Relaxed structures from a DFT study of these cases:
- an O vacancy with added F near the interface of Al-doped HfO2/SiO2 on Si(001)
- an O vacancy near the interface of Al-doped HfO2/SiO2 on Si(001)

They can include metastable forms and reference structures, such as a clean host or a free molecule. Learned potentials proposed many of the starting structures, and made any amorphous part.

A periodic cell (Al4FH4Hf30O129Si122, net moment 1 μB), relaxed in HSE06:
290
Lattice="10.8885 0 0 0 10.8885 0 1.0586 -0.7859 38.2747" pbc="T T T"
O 0.198 5.354 -0.001
O 8.325 8.022 0
O 2.992 2.803 0.157
Si 9.414 9.188 0.295
Si 1.979 1.557 0.415
Si 9.969 4.245 0.481
Si 1.238 6.492 0.543
Si 6.472 0.759 0.581
Si 7.267 6.922 0.562
Si 4.119 3.848 0.676
Si 4.824 9.934 0.663
Si 0.245 2.608 1.681
Si 0.119 8.132 1.744
Si 8.335 10.771 1.702
Si 3.01 -0.034 1.801
Si 8.426 5.366 1.848
Si 5.704 8.123 1.837
Si 5.657 2.58 1.861
Si 2.889 5.425 1.854
Si 9.734 1.271 3.033
Si 7.036 3.991 3.14
Si 1.566 9.473 3.06
Si 1.553 3.978 3.154
Si 4.289 6.782 3.151
Si 9.731 6.769 3.205
Si 7.074 9.434 3.213
Si 4.279 1.301 3.263
Si 0.212 -0.059 4.434
Si 5.678 -0.081 4.537
Si 8.413 2.638 4.463
Si 0.216 5.372 4.502
Si 5.661 5.382 4.473
Si 2.916 8.137 4.479
Si 2.913 2.674 4.558
Si 8.39 8.091 4.582
Si 7.041 1.308 5.847
Si 1.582 6.747 5.836
Si 1.545 1.291 5.862
Si 4.305 4.044 5.854
Si 9.736 4.016 5.854
Si 6.999 6.726 5.886
Si 4.281 9.466 5.872
Si 9.771 9.482 5.851
Si 2.923 -0.053 7.224
Si 8.398 -0.051 7.191
Si 0.204 2.666 7.219
Si 5.666 2.672 7.193
Si 2.951 5.408 7.194
Si 8.376 5.371 7.228
Si 0.221 8.104 7.196
Si 5.638 8.102 7.228
Si 1.593 4.046 8.543
Si 7.022 9.494 8.545
Si 4.304 1.321 8.567
Si 9.732 1.297 8.566
Si 7.006 4.017 8.576
Si 4.28 6.747 8.584
Si 9.744 6.76 8.572
Si 1.556 9.461 8.564
Si 11.077 -0.072 9.918
Si 5.681 -0.033 9.925
Si 8.362 2.64 9.91
Si 2.936 2.687 9.914
Si 5.647 5.386 9.922
Si 11.142 5.408 9.91
Si 2.916 8.118 9.915
Si 8.37 8.145 9.91
Si 1.565 1.294 11.232
Si 9.765 4.002 11.188
Si 6.99 6.793 11.241
Si 4.286 9.486 11.231
Si 7.037 1.309 11.337
Si 4.298 4.032 11.296
Si 1.583 6.784 11.315
Si 9.701 9.501 11.319
Si 8.425 5.411 12.462
Si 2.956 -0.026 12.58
Si 11.061 2.614 12.573
Si 5.597 8.138 12.617
Si 5.667 2.685 12.666
Si 2.975 5.425 12.654
Si 11.082 8.157 12.656
Si 8.361 -0.05 12.758
Si 1.555 4.007 13.842
Si 7.067 4.148 13.87
Si 9.691 6.748 13.915
Si 4.306 1.3 14.004
Si 1.583 9.539 13.967
Si 9.744 1.33 14.112
Si 4.317 6.764 14.086
Si 6.917 9.467 14.054
Si 10.875 5.135 15.13
Si 7.9 7.647 15.121
Si 2.759 2.558 15.209
Si 6.256 5.918 15.181
Si 8.579 3.052 15.251
Si 3.051 8.328 15.324
Si 0.604 0.287 15.356
Si 5.279 10.548 15.415
O 1.66 1.463 15.741
O 9.759 4.092 15.702
O 4.167 9.415 15.803
H 3.367 3.235 16.381
O 0.797 5.678 16.419
H 8.261 7.954 16.524
O 7.761 2.7 16.62
O 2.292 7.797 16.672
O 6.221 5.441 16.754
O 11.205 10.534 16.837
O 5.701 0.262 16.857
Si 1.175 6.885 17.398
O 9.603 1.416 17.805
O 10.726 7.7 17.762
Si 8.224 2.191 18.082
O 4.069 5.385 18.133
Si 10.522 0.17 18.193
Si 5.646 5.687 18.228
Si 5.983 0.135 18.451
O 7.091 1.279 18.733
O 5.813 7.195 18.74
O 1.71 6.269 18.782
O 6.652 9.594 18.759
O 9.647 9.847 18.783
O 8.358 7.623 18.978
Si 9.834 8.253 18.978
O 8.506 3.352 19.166
O 6.318 4.715 19.322
Si 2.981 5.454 19.311
O 4.737 0.39 19.428
O 0.618 0.65 19.413
Si 6.892 8.163 19.433
O 2.608 3.918 19.719
Si 7.545 4.148 20.189
O 10.527 8.009 20.412
O 3.552 6.166 20.65
O 8.488 5.335 20.793
Si 10.982 0.76 20.933
O 9.357 0.929 20.909
O 6.787 8.152 21.044
Si 3.144 3.496 21.197
O 6.726 0.15 21.336
Hf 4.734 0.596 21.41
O 6.925 3.272 21.415
O 3.231 1.931 21.466
F 11.455 2.102 21.635
O 11.416 10.393 21.833
Si 8.182 0.409 21.86
Si 9.119 5.648 22.234
Hf 10.86 8.551 22.238
O 3.822 10.03 22.249
O 2.217 4.343 22.265
O 1.881 7.912 22.268
O 10.67 5.365 22.485
Hf 3.007 6.355 22.522
Al 7.601 8.422 22.513
O 8.768 9.841 22.522
O 8.991 7.271 22.649
O 8.029 1.299 23.227
O 5.21 1.561 23.331
O 8.172 4.794 23.272
Hf 6.755 2.954 23.367
Al 0.886 4.399 23.534
O 4.2 7.535 23.568
Hf 2.874 9.301 23.742
O 6.936 8.837 24.092
O 1.884 5.752 24.284
O 0.742 8.785 24.272
O 5.126 3.807 24.355
O 1.989 3.137 24.611
O 10.399 3.758 24.588
Hf 8.504 -0.305 24.683
O 2.686 0.32 24.689
O 10.251 0.588 24.659
Hf 3.82 2.131 24.779
Hf 8.742 5.006 25.244
O 6.913 6.097 25.305
Hf 5.556 7.822 25.276
Hf 11.191 2.073 25.45
O 7.513 3.342 25.362
O 3.954 9.177 25.492
O 10.162 6.26 25.795
O 7.556 0.777 25.901
O 4.293 6.193 25.965
O 9.261 9.267 26.039
Hf 2.46 5.176 26.095
Hf 10.986 8.115 26.052
Hf 5.696 4.666 26.162
O 4.439 1.229 26.481
O 3.832 3.698 26.619
Hf 2.979 -0.271 26.747
O 1.61 1.439 26.846
O 1.505 6.741 27.034
O 0.944 4.22 27.139
O 6.303 8.433 27.059
O 1.422 9.271 27.14
Hf 8.053 2.189 27.198
O 10.068 2.177 27.183
O 8.657 4.579 27.352
O 6.239 3.183 27.594
O 6.097 5.791 27.929
O 9.961 7.628 27.88
Hf 10.392 5.609 28.003
Hf 8.674 9.221 28.044
Hf 4.415 2.33 28.341
O 3.819 9.035 28.252
O 7.919 0.307 28.359
Hf 0.975 2.564 28.504
O 3.07 0.718 28.633
Hf 2.023 7.93 28.681
Hf 5.605 7.622 28.763
O 3.596 6.561 29.043
O 2.766 3.352 29.118
O 10.178 9.951 29.078
Hf 7.088 4.647 29.211
O 7.939 2.761 29.436
O 7.62 8.202 29.375
O 5.401 0.88 29.513
O 10.822 4.047 29.476
O 11.629 6.541 29.612
O 5.204 3.83 29.837
O 8.897 5.706 29.786
Hf 3.84 -0.61 29.951
Hf 7.385 1.011 30.103
O 1.855 9.428 30.144
Hf 3.593 4.97 30.244
O 11.707 1.483 30.304
O 6.437 6.264 30.463
O 5.038 8.635 30.506
Hf 10.927 -0.449 30.764
Al 8.069 7.045 30.762
Hf 10.918 5.312 31.049
O 8.897 0.15 31.166
O 1.958 4.819 31.462
O 3.805 -0.117 31.84
O 6.543 0.262 31.849
O 4.032 6.102 31.836
Al 1.21 2.17 31.922
O 9.466 6.59 32.045
O 7.474 8.206 32.026
O 10.087 9.135 32.242
Hf 5.425 7.583 32.287
O 10.874 3.438 32.375
O 0.919 7.032 32.541
O 11.455 0.635 32.644
O 2.755 2.45 32.648
Si 5.138 -0.032 32.701
Hf 7.957 9.982 32.771
Si 10.372 7.673 32.909
O 7.281 3.426 33.164
O 6.272 6.019 33.232
Hf 2.541 5.999 33.268
O 5.67 9.439 33.275
O 3.517 7.971 33.38
O 5.107 1.353 33.505
O 9.161 1.406 33.623
O 4.69 3.892 33.553
Si 3.937 2.458 33.728
Si 6.189 4.528 33.773
Si 10.685 0.919 34.049
Si 10.952 3.694 34.042
Si 8.298 2.706 34.231
O 1.059 4.896 34.225
O 10.108 7.957 34.504
O 9.423 3.834 34.582
O 3.489 -0.47 34.693
O 7.611 -0.48 34.695
O 11.414 2.233 34.656
Si 3.206 8.831 34.732
O 10.665 -0.373 34.991
O 3.465 5.841 35.019
O 1.623 8.609 34.993
O 3.499 2.087 35.256
O 6.612 4.557 35.317
O 7.497 2.036 35.448
Si 11.014 8.982 35.441
Si 7.08 0.51 35.861
Si 3.884 0.619 35.864
O 4.038 8.196 35.956
O 5.472 0.458 36.164
Si 3.905 6.619 36.34
Si 6.382 4.945 36.842
O 5.315 6.142 36.953
O 10.86 8.879 37.033
O 2.92 0.243 37.124
O 7.843 0.217 37.255
H 10.374 2.911 37.539
O 7.763 5.429 37.486
O 2.813 6.498 37.505
H 5.6 8.833 37.523
O 5.861 3.636 37.6

A periodic cell (Al4FH4Hf30O129Si122, charge -1), relaxed in HSE06:
290
Lattice="10.8885 0 0 0 10.8885 0 1.0586 -0.7859 38.2747" pbc="T T T"
O 0.198 5.338 0.003
O 8.327 8.005 0.002
O 2.989 2.791 0.173
Si 9.416 9.179 0.268
Si 1.984 1.536 0.409
Si 9.97 4.228 0.479
Si 1.24 6.483 0.524
Si 6.476 0.748 0.554
Si 7.266 6.909 0.566
Si 4.126 3.839 0.653
Si 4.826 9.919 0.652
Si 0.249 2.59 1.677
Si 0.12 8.122 1.728
Si 8.336 10.757 1.687
Si 5.662 2.567 1.844
Si 2.895 5.416 1.836
Si 8.429 5.352 1.849
Si 5.707 8.115 1.838
Si 3.017 10.84 1.801
Si 9.733 1.254 3.027
Si 1.56 3.967 3.142
Si 7.037 3.973 3.136
Si 4.29 6.768 3.146
Si 1.568 9.456 3.054
Si 9.737 6.759 3.198
Si 7.079 9.425 3.208
Si 4.286 1.29 3.256
Si 0.212 -0.076 4.43
Si 5.681 -0.093 4.535
Si 8.413 2.62 4.462
Si 0.221 5.357 4.495
Si 5.661 5.365 4.47
Si 2.916 8.12 4.479
Si 2.916 2.66 4.551
Si 8.392 8.077 4.578
Si 9.74 4.001 5.85
Si 1.583 6.728 5.839
Si 1.547 1.276 5.856
Si 7.043 1.291 5.851
Si 4.306 4.026 5.854
Si 7.001 6.71 5.883
Si 4.283 9.451 5.87
Si 9.772 9.464 5.851
Si 2.923 -0.07 7.223
Si 8.398 -0.072 7.195
Si 0.205 2.647 7.219
Si 5.665 2.654 7.196
Si 2.95 5.385 7.199
Si 8.377 5.353 7.226
Si 0.22 8.085 7.199
Si 5.638 8.084 7.228
Si 4.304 1.302 8.571
Si 9.732 1.279 8.568
Si 1.593 4.021 8.552
Si 7.008 3.998 8.578
Si 4.28 6.726 8.586
Si 9.742 6.741 8.577
Si 1.555 9.443 8.566
Si 7.024 9.471 8.552
Si 5.679 -0.054 9.929
Si 11.074 -0.092 9.922
Si 8.361 2.618 9.916
Si 2.936 2.662 9.929
Si 5.648 5.365 9.926
Si 11.136 5.385 9.917
Si 2.913 8.096 9.917
Si 8.368 8.12 9.925
Si 1.561 1.265 11.246
Si 9.758 3.98 11.2
Si 4.285 9.461 11.233
Si 7.036 1.286 11.345
Si 4.304 4.011 11.306
Si 1.579 6.761 11.319
Si 6.985 6.765 11.258
Si 9.701 9.482 11.329
Si 8.412 5.378 12.487
Si 2.948 -0.071 12.59
Si 11.06 2.595 12.582
Si 5.589 8.116 12.629
Si 5.67 2.662 12.681
Si 2.978 5.408 12.658
Si 11.081 8.133 12.666
Si 8.356 -0.075 12.771
Si 1.56 3.992 13.844
Si 7.061 4.116 13.915
Si 9.682 6.728 13.923
Si 4.296 1.267 13.996
Si 1.591 9.487 13.996
Si 9.744 1.309 14.118
Si 4.307 6.75 14.102
Si 6.908 9.439 14.071
Si 10.894 5.136 15.134
Si 7.886 7.611 15.14
Si 2.758 2.531 15.206
Si 6.223 5.888 15.216
Si 0.604 0.253 15.346
Si 8.603 3.032 15.285
Si 3.047 8.283 15.404
Si 5.266 10.531 15.424
O 1.656 1.436 15.725
O 9.783 4.083 15.689
O 4.162 9.393 15.835
H 3.372 3.199 16.377
O 0.808 5.676 16.422
H 8.267 7.931 16.532
O 7.853 2.696 16.689
O 5.691 0.305 16.832
O 6.097 5.425 16.776
O 2.342 7.724 16.772
O 11.21 10.472 16.801
Si 1.207 6.802 17.493
O 9.807 1.489 17.842
O 10.775 7.651 17.853
Si 8.364 2.143 18.124
Si 10.59 0.131 18.192
O 4.025 5.094 18.242
Si 5.568 5.545 18.292
Si 6.045 0.116 18.413
O 7.333 1.054 18.64
O 6.457 9.471 18.659
O 9.58 9.861 18.673
O 1.713 6.06 18.826
O 5.758 7.033 18.862
O 8.313 7.626 18.908
Si 9.785 8.279 18.963
O 8.536 3.256 19.276
O 6.331 4.537 19.275
O 0.762 0.453 19.368
O 4.891 0.565 19.429
Si 2.9 5.114 19.404
Si 6.834 8.104 19.414
O 2.392 3.593 19.712
Si 7.527 4.082 20.236
O 10.431 8.136 20.421
O 3.508 5.794 20.729
O 8.375 5.344 20.816
Si 11.41 0.953 20.923
O 6.817 8.228 21.015
O 9.739 1.108 21.065
Si 2.152 2.831 21.151
O 7.022 0.276 21.269
Hf 4.99 0.692 21.42
O 6.888 3.234 21.465
O 3.459 2.034 21.717
O 0.829 -0.366 21.878
Si 8.466 0.534 21.879
O 1.851 7.919 22.125
O 1.983 4.099 22.194
Hf 10.89 8.747 22.205
O 4.035 10.093 22.171
Si 9.047 5.662 22.251
O 10.567 5.266 22.449
Hf 2.822 6.267 22.508
Al 7.668 8.501 22.467
O 8.923 9.891 22.507
O 8.975 7.283 22.646
F 11.233 2.417 23.226
O 8.197 1.355 23.274
O 5.435 1.466 23.343
O 8.136 4.801 23.319
O 4.082 7.505 23.424
Hf 6.84 2.952 23.451
Al 0.719 4.24 23.495
Hf 2.9 9.334 23.534
O 6.95 8.912 24.022
O 1.757 5.678 24.172
O 0.736 8.769 24.189
O 5.105 3.74 24.36
O 2.609 0.352 24.529
Hf 3.788 2.059 24.488
Hf 8.417 -0.324 24.739
O 2.117 3.244 24.846
O 10.202 0.448 24.852
O 10.378 3.948 24.877
Hf 5.468 7.809 25.148
Hf 8.702 5.079 25.322
O 6.847 6.14 25.271
O 3.898 9.235 25.318
Hf 11.159 2.056 25.363
O 7.505 3.397 25.41
O 4.237 6.194 25.77
O 7.492 0.832 25.9
Hf 2.409 5.128 26.032
O 9.981 6.42 26.038
Hf 11.02 8.182 25.996
Hf 5.63 4.7 26.147
O 9.188 9.21 26.116
O 4.3 1.424 26.308
Hf 2.941 -0.201 26.632
O 1.502 1.425 26.822
O 3.841 3.982 26.939
O 1.554 6.828 26.862
O 6.057 8.427 26.93
O 1.397 9.39 27.025
Hf 8.034 2.245 27.202
O 10.033 2.25 27.153
O 0.946 4.341 27.295
O 8.598 4.61 27.408
O 6.218 3.219 27.601
O 6.069 5.846 27.882
Hf 10.374 5.675 28.045
O 10.392 7.854 28.103
Hf 8.897 9.37 28.125
O 3.721 9.087 28.176
O 7.926 0.346 28.346
Hf 4.355 2.428 28.298
O 3.101 0.744 28.514
Hf 0.878 2.575 28.479
Hf 1.897 7.984 28.581
Hf 5.503 7.667 28.654
O 10.33 -0.563 29.017
O 3.557 6.66 28.955
O 2.68 3.297 29.185
Hf 7.042 4.703 29.173
O 7.712 8.273 29.255
O 5.384 0.935 29.493
O 7.875 2.811 29.47
O 10.701 3.998 29.534
O 0.891 6.378 29.603
O 8.916 5.8 29.723
O 5.111 3.961 29.785
Hf 3.81 -0.571 29.866
Hf 7.348 1.04 30.082
Hf 3.443 5.03 30.114
O 1.82 9.457 30.118
O 0.865 1.544 30.34
O 6.452 6.352 30.419
O 5.048 8.702 30.415
Al 8.083 7.128 30.664
Hf 10.989 -0.356 30.792
O 8.885 0.146 31.148
Hf 10.902 5.268 31.053
O 1.936 4.736 31.513
O 3.981 6.122 31.734
O 3.795 -0.091 31.779
O 6.54 0.299 31.841
Al 1.24 2.264 31.929
O 9.481 6.62 32.002
O 7.482 8.24 31.957
Hf 5.42 7.576 32.169
O 10.121 9.158 32.218
O 10.84 3.458 32.429
O 0.941 7.029 32.536
Si 5.122 -0.033 32.648
O 11.473 0.705 32.661
O 2.75 2.455 32.728
Hf 7.955 9.997 32.727
Si 10.393 7.689 32.87
O 7.296 3.442 33.167
Hf 2.549 5.974 33.233
O 6.236 6.025 33.18
O 5.65 9.427 33.202
O 3.522 7.946 33.357
O 5.093 1.316 33.522
O 9.166 1.421 33.645
O 4.711 3.878 33.58
Si 3.955 2.449 33.763
Si 6.195 4.547 33.752
Si 10.697 0.951 34.064
Si 10.941 3.719 34.089
Si 8.296 2.717 34.241
O 1.05 4.92 34.261
O 10.117 7.971 34.472
O 9.408 3.845 34.635
O 3.489 -0.491 34.691
O 7.604 -0.487 34.673
O 11.399 2.258 34.715
Si 3.218 8.807 34.705
O 10.691 -0.36 34.988
O 3.475 5.816 35.002
O 1.637 8.6 34.996
O 3.533 2.074 35.298
O 6.632 4.608 35.299
O 7.469 2.036 35.442
Si 11.024 8.985 35.411
Si 7.079 0.498 35.836
Si 3.898 0.587 35.859
O 4.047 8.176 35.938
O 5.481 0.417 36.184
Si 3.902 6.601 36.315
Si 6.376 4.942 36.827
O 5.297 6.124 36.972
O 10.849 8.867 37.011
O 2.934 0.214 37.129
O 7.855 0.209 37.236
H 10.37 2.894 37.542
O 7.748 5.412 37.504
O 2.803 6.487 37.485
H 5.584 8.802 37.521
O 5.857 3.616 37.569

A periodic cell (Al4H4Hf30O130Si122), relaxed in r2SCAN:
290
Lattice="10.8885 0 0 0 10.8885 0 1.0586 -0.7859 38.2747" pbc="T T T"
O 2.977 2.789 0.132
Si 9.402 9.18 0.296
Si 1.956 1.544 0.386
Si 9.952 4.239 0.455
Si 1.22 6.492 0.518
Si 7.251 6.91 0.539
Si 6.456 0.753 0.554
Si 4.809 9.922 0.63
Si 4.103 3.836 0.658
Si 0.224 2.597 1.659
Si 0.102 8.116 1.743
Si 8.313 10.763 1.693
Si 5.639 2.567 1.847
Si 2.87 5.417 1.83
Si 8.406 5.352 1.831
Si 5.684 8.11 1.814
Si 2.988 10.837 1.773
Si 9.714 1.262 3.025
Si 1.534 3.968 3.138
Si 7.018 3.978 3.131
Si 4.27 6.77 3.137
Si 1.551 9.46 3.053
Si 4.256 1.284 3.247
Si 9.709 6.75 3.2
Si 7.05 9.42 3.204
Si 0.192 -0.072 4.429
Si 8.391 2.624 4.463
Si 2.89 2.658 4.548
Si 0.195 5.354 4.501
Si 5.639 5.368 4.467
Si 2.897 8.12 4.478
Si 5.652 10.792 4.534
Si 8.366 8.075 4.578
Si 1.561 6.729 5.841
Si 9.749 9.466 5.85
Si 1.523 1.276 5.862
Si 7.018 1.291 5.85
Si 4.283 4.026 5.852
Si 9.715 3.999 5.86
Si 6.976 6.71 5.888
Si 4.26 9.449 5.879
Si 2.898 -0.07 7.232
Si 8.374 -0.071 7.198
Si 11.07 2.645 7.229
Si 5.642 2.656 7.201
Si 2.93 5.385 7.203
Si 8.352 5.353 7.236
Si 5.615 8.082 7.238
Si 11.085 8.087 7.204
Si 4.28 1.304 8.579
Si 9.706 1.278 8.581
Si 1.571 4.022 8.559
Si 6.982 4 8.592
Si 4.259 6.724 8.6
Si 9.718 6.743 8.586
Si 1.53 9.442 8.579
Si 7.003 9.471 8.56
Si 5.658 -0.054 9.935
Si 11.046 -0.095 9.939
Si 8.336 2.621 9.932
Si 2.914 2.664 9.94
Si 11.114 5.385 9.925
Si 2.889 8.093 9.934
Si 8.344 8.12 9.942
Si 5.627 5.368 9.951
Si 9.737 3.987 11.214
Si 4.268 9.461 11.244
Si 1.537 1.266 11.258
Si 4.276 4.013 11.327
Si 1.553 6.756 11.337
Si 6.968 6.769 11.291
Si 7.008 1.284 11.358
Si 9.675 9.477 11.352
Si 8.409 5.385 12.522
Si 2.93 -0.069 12.596
Si 11.037 2.599 12.597
Si 5.644 2.659 12.699
Si 2.945 5.406 12.688
Si 5.562 8.125 12.661
Si 11.056 8.123 12.69
Si 8.322 -0.077 12.79
Si 1.531 3.985 13.881
Si 7.042 4.112 13.927
Si 4.264 1.267 14.017
Si 9.677 6.728 13.987
Si 1.578 9.484 13.997
Si 9.715 1.311 14.125
Si 4.269 6.754 14.134
Si 6.878 9.45 14.116
Si 2.722 2.516 15.239
Si 10.881 5.117 15.202
Si 6.199 5.888 15.212
Si 7.86 7.616 15.177
Si 0.577 0.241 15.329
Si 8.575 3.025 15.306
Si 3.01 8.292 15.443
Si 5.221 10.546 15.463
O 1.623 1.414 15.775
O 9.749 4.075 15.753
O 4.125 9.4 15.904
H 3.339 3.179 16.414
O 0.818 5.598 16.515
H 8.206 7.926 16.582
O 7.819 2.655 16.707
O 6.076 5.395 16.772
O 2.271 7.738 16.808
O 11.153 10.411 16.765
O 5.616 0.368 16.872
Si 1.168 6.785 17.539
O 9.786 1.449 17.873
O 10.679 7.566 17.87
Si 10.529 0.051 18.149
Si 8.344 2.118 18.14
O 3.981 5.09 18.246
Si 5.527 5.554 18.267
Si 5.97 0.176 18.446
O 9.479 9.807 18.615
O 7.294 1.061 18.708
O 6.331 9.517 18.698
O 5.65 7.058 18.82
O 1.713 6.124 18.918
Si 9.68 8.236 18.949
O 8.188 7.626 18.967
O 8.525 3.257 19.276
O 6.301 4.569 19.271
O 0.714 0.275 19.355
Si 6.698 8.13 19.422
O 4.829 0.685 19.475
Si 2.919 5.18 19.453
O 2.436 3.674 19.878
Si 7.507 4.099 20.204
O 10.353 8.106 20.408
O 8.377 5.368 20.757
O 3.61 5.828 20.77
Si 11.187 0.612 20.889
O 9.56 0.893 20.877
O 6.614 8.24 21.026
O 6.864 0.18 21.318
O 0.989 1.992 21.376
Si 2.214 3.051 21.36
O 6.857 3.269 21.45
Hf 4.909 0.79 21.453
Si 8.337 0.482 21.822
O 0.629 10.267 21.879
O 3.509 2.289 22.003
Si 8.945 5.832 22.182
O 1.902 7.848 22.166
Hf 10.827 8.412 22.248
O 3.855 10.238 22.16
O 1.86 4.315 22.335
O 10.563 5.827 22.363
Al 7.456 8.63 22.463
Hf 3.038 6.34 22.566
O 8.744 7.409 22.582
O 8.805 9.914 22.562
O 8.239 1.447 23.14
O 8.184 4.858 23.255
O 5.514 1.475 23.38
Hf 6.88 2.993 23.437
Al 11.506 4.868 23.505
O 4.212 7.636 23.474
Hf 2.864 9.369 23.591
O 6.819 8.968 24.056
O 0.811 8.849 24.212
O 1.899 5.872 24.274
O 5.135 3.79 24.382
Hf 3.855 2.059 24.472
O 10.438 3.925 24.536
Hf 8.699 -0.146 24.634
O 2.636 0.377 24.573
O 10.389 0.807 24.655
O 2.239 3.264 24.908
O 10.18 6.516 25.132
Hf 5.536 7.942 25.242
Hf 8.706 5.238 25.254
O 6.897 6.211 25.294
O 7.581 3.459 25.368
O 3.928 9.279 25.392
Hf 11.291 2.306 25.489
O 7.601 0.88 25.791
O 4.29 6.265 25.867
Hf 11 8.137 25.957
O 9.35 9.389 25.983
Hf 2.494 5.125 26.087
Hf 5.691 4.729 26.166
O 4.341 1.422 26.344
Hf 2.949 -0.191 26.657
O 1.533 1.377 26.887
O 3.923 4.012 27.006
O 1.369 6.674 27.039
O 6.376 8.505 27.046
Hf 8.092 2.239 27.134
O 0.946 4.171 27.115
O 1.481 9.259 27.098
O 10.082 2.261 27.187
O 8.785 4.717 27.276
O 6.299 3.224 27.579
O 9.782 7.472 27.617
O 6.168 5.834 27.915
Hf 8.618 9.155 27.951
Hf 10.489 5.59 28.078
O 3.873 9.016 28.196
O 7.999 0.297 28.272
Hf 4.435 2.386 28.299
Hf 0.989 2.519 28.54
O 3.132 0.727 28.555
Hf 2.055 7.951 28.632
Hf 5.625 7.646 28.731
O 3.595 6.56 29.003
O 10.165 9.697 29.08
O 2.752 3.278 29.22
Hf 7.09 4.657 29.228
O 5.463 0.875 29.428
O 7.993 2.777 29.397
O 7.62 8.184 29.367
O 10.885 4.056 29.511
O 11.584 6.625 29.63
O 5.229 3.841 29.835
O 8.923 5.689 29.819
Hf 3.892 -0.598 29.875
Hf 7.437 1.006 30.015
O 1.903 9.427 30.089
Hf 3.601 4.976 30.215
O 11.674 1.399 30.272
O 6.447 6.257 30.478
O 5.065 8.646 30.476
Hf 10.916 -0.541 30.724
Al 8.08 7.04 30.768
O 8.932 0.127 31.093
Hf 10.927 5.335 31.091
O 1.97 4.864 31.448
O 3.83 -0.064 31.756
O 6.58 0.317 31.799
O 4.045 6.123 31.799
Al 1.198 2.108 31.885
O 7.484 8.223 32.012
O 9.453 6.575 32.09
O 10.887 3.41 32.33
Hf 5.432 7.605 32.265
O 10.08 9.126 32.261
O 0.917 7.043 32.547
Si 5.16 0.018 32.628
O 11.454 0.583 32.623
O 2.733 2.443 32.612
Hf 7.963 10.009 32.74
Si 10.362 7.665 32.94
O 7.26 3.437 33.129
Hf 2.56 6.008 33.243
O 6.264 6.046 33.234
O 5.669 9.485 33.217
O 3.521 7.988 33.352
O 5.108 1.384 33.465
O 4.658 3.922 33.498
O 9.147 1.384 33.567
Si 3.921 2.475 33.688
Si 6.167 4.542 33.743
Si 10.673 0.892 34.019
Si 10.958 3.675 34
Si 8.287 2.698 34.177
O 1.063 4.883 34.18
O 9.42 3.822 34.524
O 10.103 7.939 34.534
O 11.404 2.21 34.622
O 7.606 -0.486 34.671
O 3.471 -0.45 34.654
Si 3.202 8.848 34.706
O 10.64 -0.38 34.991
O 3.468 5.845 35.003
O 1.62 8.617 34.978
O 3.495 2.108 35.223
O 6.569 4.547 35.294
O 7.492 2.036 35.406
Si 11.012 8.981 35.448
Si 7.069 0.513 35.831
Si 3.869 0.633 35.83
O 4.038 8.21 35.93
O 5.46 0.465 36.133
Si 3.899 6.633 36.326
Si 6.361 4.937 36.823
O 5.299 6.141 36.955
O 10.872 8.882 37.043
O 2.899 0.246 37.086
O 7.834 0.221 37.228
H 10.354 2.906 37.512
O 7.753 5.417 37.455
O 2.791 6.517 37.483
H 5.596 8.826 37.486
O 5.847 3.62 37.577
O 1.238 4.567 38.24
O 9.371 7.228 38.252
